Computed values

Ba2MgAu in P4/mmm, (110) surface, 11.4 Å film by GGA-PBEsol → work function 2.48 eV
tetragonal AgGaMg<sub>2</sub>S<sub>4</sub> in I-42m, tetragonal, P<sub>S</sub>, sublattice concentration 1/16 by r²SCAN → net spin moment of the cell 0.998 μB, largest spin moment on one atom 0.260 μB
monoclinic Hg<sub>2</sub>Te<sub>3</sub>Zn in Cc, monoclinic by r²SCAN → volume 32.9 Å³/atom
tetragonal MgHgZn2Te4 in I-4, tetragonal, B replacing Zn (site 1 of 2), 1-in-8 replacement by r²SCAN → calculated widest gap near the Fermi level 0.899 eV, calculated gap between filled and empty levels 0.000 eV
BiClF<sub>2</sub>, (001) slab, ~14 Å thick, indexed on the ordered crystal's axes by MS-B86bl → calculated band gap 3.61 eV
ε-iron monosilicide, W<sub>Fe</sub>, sublattice concentration 1/16 by SevenNet-0 (machine-learned potential) → substitution energy 0.85 eV
tetragonal AgCuGeHgS<sub>4</sub> in I-4, tetragonal, Pt<sub>Cu</sub>, sublattice concentration 1/4 by r²SCAN → lattice constant a 5.629 Å, lattice constant c 10.94 Å, mean distance from the doped site to its 4 nearest neighbours 2.348 Å, change in volume per atom 1.129 %
Ca3MgAg2 in P4/mmm, neutral Ca vacancy (8-fold site), 24-atom cell by LDA → density of states within about 0.4 eV of the Fermi level 0.720 states/eV per atom
triclinic O<sub>12</sub>V<sub>5</sub> in P1, triclinic, neutral Li<sub>i</sub>, 34-atom simulation cell by GGA-PBEsol (remark: doubtful: the moment doesn't fit the electron count, so bands are partly filled on this k-mesh) → calculated widest gap near the Fermi level 1.409 eV, calculated gap between filled and empty levels 0.000 eV
orthorhombic MgO<sub>5</sub>ScTa in Amm2, orthorhombic, F<sub>O</sub> (site 2 of 6), sublattice concentration 1/30 by DD-PBE0 → calculated widest gap near the Fermi level 4.634 eV, calculated gap between filled and empty levels 1.616 eV, net spin moment of the cell 1 μB, largest spin moment on one atom 0.346 μB
cubic FeIn<sub>15</sub>P<sub>16</sub> in I-43m, cubic by GGA-PBEsol (remark: doubtful: the moment doesn't fit the electron count, so bands are partly filled on this k-mesh) → calculated widest gap near the Fermi level 0.320 eV, calculated gap between filled and empty levels 0.000 eV
Ni2B in I4/mcm, In substituting for B, 1 in 8 by r²SCAN → substitution energy 4.05 eV
rhombohedral As<sub>3</sub>BaCu<sub>3</sub>Sr<sub>2</sub> in R32, rhombohedral by MS-B86bl → density of states within about 0.4 eV of the Fermi level 0.226 states/eV per atom, energy of mixing from SrCuAs and BaCuAs in the P-6m2 structure 7.443 meV/atom
tetragonal AsTiV(100) surface in P4/nmm, tetragonal, slab thickness = 10.6 Å by r²SCAN → mean distance to the nearest neighbour 2.530 Å, distance between the film's outermost nuclei 9.172 Å, shortest distance between two atoms 2.447 Å
hexagonal Al<sub>3</sub>Mg<sub>2</sub>Rh(10-10) surface in P6<sub>3</sub>/mmc, hexagonal, slab thickness = 9.1 Å by r²SCAN → work function 3.91 eV
trigonal Al<sub>2</sub>SeTe in P3m1, trigonal, Cd<sub>Al</sub> (site 2 of 4), sublattice concentration 1/16 by DD-PBE0 (remark: doubtful) → net spin moment of the cell 0.500 μB, largest spin moment on one atom 0.041 μB
gamma-Ge3N4 in Fd-3m, Ti substituting for Ge (6-fold site), 1 in 24 by HSE (remark: doubtful: it includes the strain energy of another functional's geometry) → substitution energy -3.01 eV
HfNb2C3 in P-3m1 by LDA → density of states within about 0.4 eV of the Fermi level 0.312 states/eV per atom
rhombohedral B<sub>2</sub>Co<sub>3</sub>Zr in R-3m, rhombohedral, Ti<sub>Zr</sub> (site 1 of 2), sublattice concentration 1/6 by OFR2 (remark: doubtful: it includes the strain energy of another functional's geometry) → substitution energy 0.21 eV
cubic CoRhTaZn in F-43m, cubic by r²SCAN → lattice constant a 6.049 Å
rhombohedral Ni<sub>7</sub>Ti<sub>6</sub>(10-11) surface in R-3m, rhombohedral, slab thickness = 8.1 Å by r²SCAN → work function 3.99 eV
trigonal ILaPt in P-3m1, trigonal, two-dimensional (2D) nanosheet, 2-layer-thick film by r2SCAN+D3(BJ) → ionization energy 5.34 eV
tetragonal Si<sub>7</sub>Sn in I-42m, tetragonal, Ga<sub>Sn</sub>, sublattice concentration 1/4 by SevenNet-l3i5 (machine-learned potential) → substitution energy -0.52 eV
hexagonal HfMn<sub>5</sub>O<sub>6</sub> in P-6, hexagonal by GGA-PBEsol (remark: not the ground state) → density of states within about 0.4 eV of the Fermi level 0.708 states/eV per atom, spin polarisation near the Fermi level 28.73 %, largest spin moment on one atom 4.008 μB, energy of mixing from HfO and MnO in the P-62m structure -97.39 meV/atom